DFT results

At the HISS level, Cl occupying the oxygen site in amorphous 10:1:1 In-Ga-Zn oxide (remark: a learned potential made the glass; not checked against measurements; the sites that gave a value needn't be typical; some of the neutral vacancies are shallow in r2SCAN, and may ionise in a larger cell) shows a standard deviation over sites of the Fermi level, counted upwards from the conduction band minimum, at which the ion takes two electrons and parts into a neutral O vacancy and a distant ion (charge +1) of 0.80 eV.